* K2LuInO4 (space group P2/m, no. 10): MVS (remark: doubtful) harmonic mean of the directional hole effective masses 1.838 m_0
* Mg2Cd4S3Se3 (space group Cm, no. 8): HSE06 computed minimum vertical band gap 1.474 eV
* Zn6S5O (space group Pm, no. 6): LDA (remark: doubtful: it includes the strain energy of another functional's geometry) enthalpy of formation -0.96 eV per atom
* MgHgSn2P4 (space group I-4, no. 82), +0.8% uniaxial strain along [001]: HSE06 lattice constant a 5.886 Å, c-axis length 11.62 Å, volumetric mass density 4.834 g/cm^3, nearest-neighbor distance averaged over all atoms 2.528 Å, shortest Hg–X distance (X in the first shell) 2.574 Å, longest Hg–X distance (X = first-shell neighbor) 2.574 Å